According to HSE06, rhombohedral AlZnSbTe in No. 160 (wavelength: 234) has a refractive index at 234 nm on HSE06's bands of 2.43 and a birefringence at 234 nm on HSE06's bands of 0.055.